PET-MAD-S 1.6+D3(BJ) (machine-learned potential) gives rhombohedral In₂SSe (#160) an elastic modulus C44 of 10.33 GPa and a ν_VRH of 0.276.